{"formula": "manganese nickel germanide MnNi6Ge", "sg": "P4/mmm, no. 123", "xc": "r2SCAN, for the best-conducting or the mean polarisation", "remark": "above a zero of ε1 at 1.41 eV that is too damped to count", "lowest plasmon energy for the most conductive or the average polarisation [eV]": 16.89}
{"formula": "lanthanum tantalum nitride La4TaN5", "sg": "I4/m, no. 87", "xc": "r2SCAN, for the best-conducting or the mean polarisation", "remark": "above a zero of ε1 at 1.37 eV that is too damped to count", "lowest plasmon energy for the most conductive or the average polarisation [eV]": 12.61}
{"formula": "intermetallic MoIr2", "sg": "Immm, no. 71", "xc": "r2SCAN, for the best-conducting or the mean polarisation", "lowest plasmon energy for the most conductive or the average polarisation [eV]": 13.38}
{"formula": "Ga3Se", "sg": "R-3m", "xc": "r2SCAN+rVV10, for the best-conducting or the mean polarisation", "lowest plasmon energy for the most conductive or the average polarisation [eV]": 15.03}
{"formula": "tantalum niobium carbide TaNb4C4", "sg": "I4/m, no. 87", "xc": "r2SCAN+rVV10, for the best-conducting or the mean polarisation", "remark": "above a zero of ε1 at 0.81 eV that is too damped to count", "lowest plasmon energy for the most conductive or the average polarisation [eV]": 22.95}
{"formula": "ordered Zr0.75Ti0.25N", "sg": "R-3m, no. 166", "xc": "r2SCAN, for the best-conducting or the mean polarisation", "lowest plasmon energy for the most conductive or the average polarisation [eV]": 3.11}
{"formula": "BiU2N2", "sg": "I4/mmm", "xc": "r2SCAN, for the best-conducting or the mean polarisation", "remark": "above a zero of ε1 at 0.44 eV that is too damped to count", "lowest plasmon energy for the most conductive or the average polarisation [eV]": 16.38}
{"formula": "titanium gallium carbide Ti3GaC4", "sg": "Pm-3m, no. 221", "case": "wavelength: 532, thickness: 10", "xc": "PBEsol, for the best-conducting or the mean polarisation", "remark": "above a zero of ε1 at 1.34 eV that is too damped to count", "lowest plasmon energy for the most conductive or the average polarisation [eV]": 11.35}